monoclinic hafnium oxide (P2$_1$/c), molybdenum interstitial (Mo$_\text{i}$), total magnetic moment 1 μB for q = -1 and 0 μB for q = -2 by HSE06 -> (-/2-) level relative to the valence band maximum 5.30 eV, (-/2-) level's depth below the conduction band minimum 0.42 eV